When BaCaHgCl6 (space group P-31c) is calculated with r²SCAN+rVV10, the principal component of the electric field gradient at the barium site is -0.28 ×10²¹ V/m², the EFG asymmetry parameter η at the Ba site is 0.00, the unsigned quadrupole coupling constant (QCC) of Ba is 1.61 MHz, the Ba NQR frequency ν_NQR (highest line) is 0.804 MHz, the principal component of the electric field gradient at the calcium site is 0.116 ×10²¹ V/m² and the EFG asymmetry parameter η at the Ca site is 0.00.

When barium niobium fluoride (BaNbF6) (space group C2/m) is calculated with DFT-r2SCAN, the principal component of the electric field gradient at the barium site is 8.70 ×10²¹ V/m², the EFG asymmetry parameter η at the Ba site is 0.55, the unsigned quadrupole coupling constant (QCC) of Ba is 49.7 MHz, the Ba NQR frequency ν_NQR (highest line) is 26.0 MHz, the principal component of the electric field gradient at the niobium site is 12.8 ×10²¹ V/m² and the EFG asymmetry parameter η at the Nb site is 0.61.

When copper gallium chloride (Cu2GaCl6) (space group C2/m) is calculated with r²SCAN+U+rVV10, the principal component of the electric field gradient at the gallium site is 2.91 ×10²¹ V/m², the EFG asymmetry parameter η at the Ga site is 0.14, the unsigned quadrupole coupling constant (QCC) of Ga is 12.0 MHz and the Ga NQR frequency ν_NQR (highest line) is 6.03 MHz.

When Rh4Zn3Ga (space group I4/mmm) is calculated with DFT-r2SCAN, the principal component of the electric field gradient at the rhodium site is 1.07 ×10²¹ V/m², the EFG asymmetry parameter η at the Rh site is 0.96, the principal component of the electric field gradient at the gallium site is 0.08 ×10²¹ V/m², the EFG asymmetry parameter η at the Ga site is 0.00, the unsigned quadrupole coupling constant (QCC) of Ga is 0.329 MHz and the Ga NQR frequency ν_NQR (highest line) is 0.165 MHz.

We ran DFT-r2SCAN on nickel chromium sulfide (Ni2CrS4) (space group Imma) and found that its principal component of the electric field gradient at the chromium site is 1.04 ×10²¹ V/m², its EFG asymmetry parameter η at the Cr site is 0.72, its unsigned quadrupole coupling constant (QCC) of Cr is 3.77 MHz and its Cr NQR frequency ν_NQR (highest line) is 2.04 MHz.

When C16H14ClNO4 (space group P-1) is calculated with r²SCAN+rVV10, the principal component of the electric field gradient at the nitrogen site is -8.95 ×10²¹ V/m², the EFG asymmetry parameter η at the N site is 0.20, the unsigned quadrupole coupling constant (QCC) of N is 4.43 MHz, the N NQR frequency ν_NQR (highest line) is 3.54 MHz, the principal component of the electric field gradient at the chlorine site is 35.4 ×10²¹ V/m² and the EFG asymmetry parameter η at the Cl site is 0.27.

We ran DFT-r2SCAN on La2(CN2)NBr (space group Cmmm) and found that its principal component of the electric field gradient at the carbon site is -3.99 ×10²¹ V/m², its EFG asymmetry parameter η at the C site is 0.04, its principal component of the electric field gradient at the bromine site is 2.19 ×10²¹ V/m², its EFG asymmetry parameter η at the Br site is 0.06, its unsigned quadrupole coupling constant (QCC) of Br is 16.4 MHz and its Br NQR frequency ν_NQR (highest line) is 8.19 MHz.

When cesium ytterbium aluminum selenide (CsYbAlSe3) (space group Cmcm) is calculated with r²SCAN+rVV10, the principal component of the electric field gradient at the cesium site is 5.37 ×10²¹ V/m², the EFG asymmetry parameter η at the Cs site is 0.61, the unsigned quadrupole coupling constant (QCC) of Cs is 0.445 MHz, the Cs NQR frequency ν_NQR (highest line) is 0.092 MHz, the principal component of the electric field gradient at the aluminum site is -2.69 ×10²¹ V/m² and the EFG asymmetry parameter η at the Al site is 0.48.

We ran r²SCAN+rVV10 on strontium yttrium silver telluride (SrYAgTe3) (space group P21/m) and found that its principal component of the electric field gradient at the silver site is 1.64 ×10²¹ V/m², its EFG asymmetry parameter η at the Ag site is 0.24, its principal component of the electric field gradient at the strontium site is -2.21 ×10²¹ V/m², its EFG asymmetry parameter η at the Sr site is 0.37, its unsigned quadrupole coupling constant (QCC) of Sr is 16.3 MHz and its Sr NQR frequency ν_NQR (highest line) is 2.68 MHz.

When cesium lead neptunium selenide (Cs3Pb2NpSe6) (space group C2/m) is calculated with r²SCAN+rVV10, the principal component of the electric field gradient at the lead site is -1.26 ×10²¹ V/m² and the EFG asymmetry parameter η at the Pb site is 0.88.

When TiFeZn4 intermetallic (space group F-43m) is calculated with DFT-r2SCAN, the principal component of the electric field gradient at the titanium site is 0.00 ×10²¹ V/m², the principal component of the electric field gradient at the iron site is 0.00 ×10²¹ V/m², the principal component of the electric field gradient at the zinc site is -0.79 ×10²¹ V/m², the EFG asymmetry parameter η at the Zn site is 0.00, the unsigned quadrupole coupling constant (QCC) of Zn is 2.33 MHz and the Zn NQR frequency ν_NQR (highest line) is 0.699 MHz.

We ran DFT-r2SCAN on In2Sn7 intermetallic (space group P-31m) and found that its principal component of the electric field gradient at the indium site is 0.83 ×10²¹ V/m², its EFG asymmetry parameter η at the In site is 0.00, its unsigned quadrupole coupling constant (QCC) of In is 15.5 MHz and its In NQR frequency ν_NQR (highest line) is 2.58 MHz.

We ran DFT-r2SCAN on lithium zinc phosphide (LiZn4P3) (space group R-3m) and found that its principal component of the electric field gradient at the lithium site is 0.008 ×10²¹ V/m², its EFG asymmetry parameter η at the Li site is 0.00, its unsigned quadrupole coupling constant (QCC) of Li is 0.0075 MHz and its Li NQR frequency ν_NQR (highest line) is 0.0037 MHz.

We ran r²SCAN+rVV10 on C16H11CdIN2O (space group P-1) and found that its principal component of the electric field gradient at the iodine site is 40.1 ×10²¹ V/m², its EFG asymmetry parameter η at the I site is 0.16, its unsigned quadrupole coupling constant (QCC) of I is 666 MHz and its I NQR frequency ν_NQR (highest line) is 199 MHz.

We ran DFT-r2SCAN on scandium zirconium selenide (ScZr4Se8) (space group R-3m) and found that its principal component of the electric field gradient at the scandium site is 0.73 ×10²¹ V/m², its EFG asymmetry parameter η at the Sc site is 0.00, its unsigned quadrupole coupling constant (QCC) of Sc is 3.90 MHz and its Sc NQR frequency ν_NQR (highest line) is 0.835 MHz.

We ran DFT-r2SCAN on YPd4Ga8 intermetallic (space group I4/mmm) and found that its principal component of the electric field gradient at the yttrium site is 3.65 ×10²¹ V/m², its EFG asymmetry parameter η at the Y site is 0.00, its principal component of the electric field gradient at the palladium site is -3.95 ×10²¹ V/m², its EFG asymmetry parameter η at the Pd site is 0.10, its unsigned quadrupole coupling constant (QCC) of Pd is 63.1 MHz and its Pd NQR frequency ν_NQR (highest line) is 18.9 MHz.

When Sr2SnBiP (space group P21/m) is calculated with r²SCAN+rVV10, the principal component of the electric field gradient at the phosphorus site is 6.86 ×10²¹ V/m² and the EFG asymmetry parameter η at the P site is 0.01.

We ran DFT-r2SCAN on MnSc2Se4 (space group Fd-3m) and found that its principal component of the electric field gradient at the manganese site is 0.009 ×10²¹ V/m², its EFG asymmetry parameter η at the Mn site is 0.08, its unsigned quadrupole coupling constant (QCC) of Mn is 0.072 MHz, its Mn NQR frequency ν_NQR (highest line) is 0.021 MHz, its principal component of the electric field gradient at the scandium site is 0.33 ×10²¹ V/m² and its EFG asymmetry parameter η at the Sc site is 0.01.

We ran DFT-r2SCAN on CdAl4As4S (space group R3m) and found that its principal component of the electric field gradient at the cadmium site is -9.42 ×10²¹ V/m², its EFG asymmetry parameter η at the Cd site is 0.00, its principal component of the electric field gradient at the sulfur site is 2.82 ×10²¹ V/m², its EFG asymmetry parameter η at the S site is 0.00, its unsigned quadrupole coupling constant (QCC) of S is 4.72 MHz and its S NQR frequency ν_NQR (highest line) is 2.36 MHz.

We ran r²SCAN+rVV10 on cesium protactinium selenide (Cs5PaSe5) (space group C2) and found that its principal component of the electric field gradient at the protactinium site is 49.6 ×10²¹ V/m² and its EFG asymmetry parameter η at the Pa site is 0.10.

When LaMoO4Cl (space group C2/m) is calculated with DFT-r2SCAN, the principal component of the electric field gradient at the lanthanum site is 2.95 ×10²¹ V/m², the EFG asymmetry parameter η at the La site is 0.20, the unsigned quadrupole coupling constant (QCC) of La is 14.7 MHz, the La NQR frequency ν_NQR (highest line) is 3.13 MHz, the principal component of the electric field gradient at the molybdenum site is 7.20 ×10²¹ V/m² and the EFG asymmetry parameter η at the Mo site is 0.23.

When C10H10ClCrNO3 (space group P-1) is calculated with r²SCAN+rVV10, the principal component of the electric field gradient at the nitrogen site is 2.28 ×10²¹ V/m², the EFG asymmetry parameter η at the N site is 0.37, the unsigned quadrupole coupling constant (QCC) of N is 1.13 MHz, the N NQR frequency ν_NQR (highest line) is 0.947 MHz, the principal component of the electric field gradient at the chromium site is 7.01 ×10²¹ V/m² and the EFG asymmetry parameter η at the Cr site is 0.11.

We ran DFT-r2SCAN on lanthanum yttrium palladium germanide (LaYPd5Ge2) (space group P4/mmm) and found that its principal component of the electric field gradient at the germanium site is 5.87 ×10²¹ V/m², its EFG asymmetry parameter η at the Ge site is 0.00, its unsigned quadrupole coupling constant (QCC) of Ge is 27.8 MHz and its Ge NQR frequency ν_NQR (highest line) is 4.64 MHz.

We ran DFT-r2SCAN on La2Pd4PtSn3 intermetallic (space group P-4m2) and found that its principal component of the electric field gradient at the lanthanum site is 3.33 ×10²¹ V/m², its EFG asymmetry parameter η at the La site is 0.67, its unsigned quadrupole coupling constant (QCC) of La is 16.6 MHz and its La NQR frequency ν_NQR (highest line) is 3.38 MHz.

When CaUSbO2 (space group I4mm) is calculated with DFT-r2SCAN, the principal component of the electric field gradient at the calcium site is 0.32 ×10²¹ V/m², the EFG asymmetry parameter η at the Ca site is 0.24, the unsigned quadrupole coupling constant (QCC) of Ca is 0.319 MHz, the Ca NQR frequency ν_NQR (highest line) is 0.068 MHz, the principal component of the electric field gradient at the antimony site is -30.8 ×10²¹ V/m² and the EFG asymmetry parameter η at the Sb site is 0.02.

We ran r²SCAN+rVV10 on C12H14Cl2N2 (space group Pnnm) and found that its principal component of the electric field gradient at the nitrogen site is -1.48 ×10²¹ V/m², its EFG asymmetry parameter η at the N site is 0.10, its unsigned quadrupole coupling constant (QCC) of N is 0.734 MHz, its N NQR frequency ν_NQR (highest line) is 0.568 MHz, its principal component of the electric field gradient at the chlorine site is -1.44 ×10²¹ V/m² and its EFG asymmetry parameter η at the Cl site is 0.26.

When LiCo(SeO4)2 (space group C2/m) is calculated with r²SCAN+U, the principal component of the electric field gradient at the lithium site is -0.163 ×10²¹ V/m², the EFG asymmetry parameter η at the Li site is 0.01, the unsigned quadrupole coupling constant (QCC) of Li is 0.158 MHz, the Li NQR frequency ν_NQR (highest line) is 0.079 MHz, the principal component of the electric field gradient at the cobalt site is -19.1 ×10²¹ V/m² and the EFG asymmetry parameter η at the Co site is 0.35.

We ran r²SCAN+rVV10 on KTl2LaCl6 (space group P21/c) and found that its principal component of the electric field gradient at the lanthanum site is -1.31 ×10²¹ V/m², its EFG asymmetry parameter η at the La site is 0.76, its unsigned quadrupole coupling constant (QCC) of La is 6.54 MHz and its La NQR frequency ν_NQR (highest line) is 1.31 MHz.

We ran r²SCAN+rVV10 on Hg2TeO3 (space group Pma2) and found that its principal component of the electric field gradient at the tellurium site is -53.5 ×10²¹ V/m² and its EFG asymmetry parameter η at the Te site is 0.10.

We ran DFT-r2SCAN on Mn3NiAl4 (space group P4/mmm) and found that its principal component of the electric field gradient at the nickel site is 1.37 ×10²¹ V/m², its EFG asymmetry parameter η at the Ni site is 0.00, its unsigned quadrupole coupling constant (QCC) of Ni is 5.35 MHz and its Ni NQR frequency ν_NQR (highest line) is 2.68 MHz.

We ran DFT-r2SCAN on Sr3Mg2Ag4 intermetallic (space group C2/m) and found that its principal component of the electric field gradient at the magnesium site is 1.92 ×10²¹ V/m², its EFG asymmetry parameter η at the Mg site is 0.05, its unsigned quadrupole coupling constant (QCC) of Mg is 9.24 MHz and its Mg NQR frequency ν_NQR (highest line) is 2.77 MHz.

When CsErGeSe3 (space group P21/m) is calculated with r²SCAN+rVV10, the principal component of the electric field gradient at the cesium site is -8.08 ×10²¹ V/m², the EFG asymmetry parameter η at the Cs site is 0.62, the unsigned quadrupole coupling constant (QCC) of Cs is 0.670 MHz, the Cs NQR frequency ν_NQR (highest line) is 0.138 MHz, the principal component of the electric field gradient at the germanium site is -8.42 ×10²¹ V/m² and the EFG asymmetry parameter η at the Ge site is 0.31.